tetragonal (P42/nmc) HfO2 with Al on 6.25% of the cation sites and Ta on 6.25% of the cation sites, clamped to the polar phase's (001) plane at +2% biaxial strain, in its own lowest orientation, one quasi-random Hf28Al2Ta2O64 cell by r2SCAN+rVV10 (remark: not checked against measurements; the tetragonal cell is distorted, and is tetragonal only on average) => ε_∞ (mean) 4.60
tetragonal (P42/nmc) phase of HfO2 doped with Y on 6.25% of cation sites, with 1.56% of the O sites vacant for charge compensation, coherent with the (001) plane of the polar phase at 0% biaxial strain, in its own most stable orientation, one SQS supercell (Hf30Y2O63) by LDA (remark: not checked against measurements; the tetragonal cell is distorted, and is tetragonal only on average) => ε_∞ (mean) 5.09